[DFT-PBEsol] ClI3O4Pu4 in I4mm (remark: doubtful: the cell and its end members may not have kept one structure): PuOCl–PuOI mixing energy (P4/nmm endmembers as reference) = 13.70 meV atom⁻¹